the gas-phase dissociative electron attachment e⁻ + GeI2 → GeI + I⁻ | B2GP-PLYP-D3(BJ)//ωB97X-D3(BJ) (remark: not checked against measurements) | thermochemical threshold at 0 K -0.20 eV
gas-phase ion-pair formation e⁻ + BH2(OSiMe3) → BH2⁺ + OSiMe3⁻ + e⁻ | B2GP-PLYP-D3(BJ)//ωB97X-D3(BJ) (remark: not checked against measurements) | thermochemical threshold at 0 K 11.78 eV